Simulation summary

| formula | symmetry | method | shear modulus μ [GPa] | Young's modulus of elasticity [GPa] |
|---|---|---|---|---|
| Zn5Co2O8 | R3m | r²SCAN+U | 37 | 103 |
| tetragonal lithium orthoniobate | No. 91 | r2SCAN | 59 | 147 |
| monoclinic CuCd2O3 | No. 14 | r²SCAN+U | 50 | 135 |
| monoclinic Mn2Ga2Al2Te7Se | No. 6 | r²SCAN+rVV10 | 17 | 43 |
| tetragonal Ti4Mn5Al | No. 83 | r2SCAN | 40 | 98 |
| hexagonal CuFeSc2O5 | No. 194 | r²SCAN+U | 55 | 150 |
| tetragonal TiRuO4 | No. 109 | r2SCAN | 99 | 263 |
| Ba2NiIrO6 | Fm-3m | r²SCAN+U | 76 | 194 |
| rhombohedral Mn2Cu3Ga | No. 166 | r2SCAN | 84 | 206 |
| CrPoI | F-43m | r²SCAN+rVV10 | 15 | 37 |
| orthorhombic Cu2Mn3Se4 | No. 33 | r2SCAN | 20 | 53 |
| Mg2Fe2SnRu2O12 | C2/m | r2SCAN | 75 | 188 |
| tetragonal Li4Mn8Fe3GaO16 | No. 115 | r²SCAN+U | 32 | 87 |
| orthorhombic La2RuZn2Si3 | No. 38 | r²SCAN+rVV10 | 45.7 | 118 |
| tetragonal MnFe4SiB2 | No. 140 | r2SCAN | 127 | 316 |
| orthorhombic Mg5V3O8 | No. 38 | r²SCAN+U | 122 | 297 |